- nitrogen segregated at the Cu(001)∥TiN(001) coincidence interface, solute coverage 1 atom per 0.83 nm², 13:9 coincidence cell, 33.7° rotation, TiN strained 1.5% and 1.5%: r2SCAN (remark: not checked against measurements; an idealized interface, with no sites tried inside the TiN) bulk-to-free-surface segregation energy of an interstitial solute, bulk Cu to TiN fracture surface (negative ⇒ segregation favoured) -1.04 eV